DFT results

Compound; Symmetry; Case; Theory; Remark; Defect formation energy [eV]
Hf4TaC5; R-3m; neutral C vacancy (site 1 of 3), 30-atom cell, from the pure elements; revTPSS; doubtful: it includes the strain energy of another functional's geometry; 1.57
Pd2SnSe3; P-3; neutral He interstitial, 36-atom cell, from the pure elements; r²SCAN; -; 0.83
GaPbBO4; Pnma; neutral vacant B site, 28-atom cell, from the pure elements; r²SCAN; -; 10.61
ordered Sn0.0625Ge0.6875Si0.25; P1; neutral vacant Si site (site 1 of 4), 32-atom cell, from the pure elements; vdW-DF-cx; doubtful: it includes the strain energy of another functional's geometry; 2.27
Rh6IrSc; Fm-3m; neutral antisite Ir on the Rh sublattice, 32-atom cell, from the pure elements; r²SCAN+SOC; -; -0.04
AgPd2Hf; P4/mmm; neutral antisite Ag on the Hf sublattice, 32-atom cell, from the pure elements; optB88-vdW; doubtful: it includes the strain energy of another functional's geometry; 1.44
InCuSc; P63/mmc; neutral interstitial Sc, 36-atom cell, from the pure elements; MACE-MPA-0 (machine-learned potential); -; 1.40
Pt4Th3; R-3; neutral vacant Pt site (site 2 of 3), 28-atom cell, Th-rich; PET-OMat-S (machine-learned potential); -; -0.34
Ga2CaO4; Fd-3m; neutral vacant Ca site, 28-atom cell, from the pure elements; GGA-PBEsol; -; 8.89
Sn2TaTi3; P-3m1; neutral antisite Sn on the Ta sublattice, 54-atom cell, from the pure elements; WC; doubtful: it includes the strain energy of another functional's geometry; 0.89
GaRu3Ti2; P4/mmm; neutral vacant Ga site, 24-atom cell, from the pure elements; r²SCAN; -; 3.66
Rh5Mo3; Amm2; neutral antisite Rh on the Mo sublattice (site 3 of 3), 32-atom cell, Rh-rich; r²SCAN+rVV10; -; -0.40
NbHf4CN4; R3m; neutral H at an interstitial site, 30-atom cell, from the pure elements; r²SCAN-L; doubtful: it includes the strain energy of another functional's geometry; 1.29
ZnTi4Ge7; I-4m2; neutral antisite Ge on the Ti sublattice (10-fold site), 48-atom cell, from the pure elements; HSE; doubtful: it includes the strain energy of another functional's geometry; 4.12
Mg3CdS2Se2; Cmm2; neutral Se-on-S antisite, 32-atom cell, from the pure elements; GGA-PBEsol; -; 0.32
Ru2CsAs2; I4/mmm; neutral antisite Ru on the As sublattice, 25-atom cell, from the pure elements; HSE; doubtful: it includes the strain energy of another functional's geometry; 4.11
ZnRuSrP; P4/nmm; neutral vacant Zn site, 32-atom cell, from the pure elements; r²SCAN+rVV10; doubtful; 0.39
ordered Mg0.25Cd0.75Se0.25Te0.75; P3m1; neutral antisite Te on the Cd sublattice (next to 1 Se and 3 Te), 32-atom cell, from the pure elements; LDA; -; 2.32
ordered In0.5Al0.5O; R-3m; neutral vacant Al site, 28-atom cell, from the pure elements; AM05; doubtful: it includes the strain energy of another functional's geometry; 10.63
ordered Sc0.375In0.375Ga0.25N; C2/m; neutral antisite In on the Sc sublattice (site 2 of 2), 48-atom cell, from the pure elements; HSE; doubtful: it includes the strain energy of another functional's geometry; 4.68
Sn6GeSi5; Pm; neutral vacant Sn site (site 2 of 6), 24-atom cell, from the pure elements; SevenNet-0 (machine-learned potential); -; 0.54
Ga2InP3; P2; neutral antisite Ga on the P sublattice (next to 2 Ga and 2 In), 24-atom cell, from the pure elements; PET-OMat-S (machine-learned potential); -; 2.03
ZrCrCN; R3m; neutral vacant N site, 28-atom cell, from the pure elements; PET-OMat-S (machine-learned potential); not the ground state; 2.02
Sr4Zn3Ge; Pmm2; neutral Zn vacancy (site 1 of 3), 32-atom cell, from the pure elements; PET-OMAD-S (machine-learned potential); -; 0.64
Si4C; Imm2; neutral Si vacancy (site 3 of 5), 30-atom cell, C-rich; HSE; doubtful: it includes the strain energy of another functional's geometry; 1.71
Mo3Rb2As3; P-6m2; neutral vacant Rb site (site 1 of 2), 32-atom cell, from the pure elements; r²SCAN+rVV10; doubtful: it includes the strain energy of another functional's geometry; 2.10
Pt6Mg2B; Fm-3m; neutral antisite Mg on the Pt sublattice, 36-atom cell, from the pure elements; r²SCAN+D3(BJ)-ATM; -; -0.93
PtBi2NiO6; R3; neutral H at an interstitial site, 30-atom cell, from the pure elements; HSE; -; 0.59
CeAgAs2; P4/nmm; neutral Ag-on-Ce antisite, 32-atom cell, from the pure elements; GGA-PBEsol; -; 4.20
La2Cu2P3; P-1; neutral Cu vacancy (5-fold site), 28-atom cell, from the pure elements; r²SCAN+SOC; doubtful: it includes the strain energy of another functional's geometry; 1.23
Mo2C; Pnnm; neutral O at an interstitial site, 24-atom cell, Mo-rich; GGA-PBEsol; -; -0.51
Mg2Zn3Se3Te2; Cm; neutral Zn vacancy (site 3 of 3), 30-atom cell, from the pure elements; MACE-MPA-0 (machine-learned potential); -; 2.05